Simulation summary

LuGaSn₂ (space group P4/nmm); HISS; lowest optical phonon at the zone centre (negative if imaginary): 29.29 cm⁻¹
Zr₂FeIn₃ (space group P6₃/mmc), constrained to the Zr₂FeAl₃ lattice; PBEsol (remark: doubtful); largest spin moment on one atom: 0.543 μB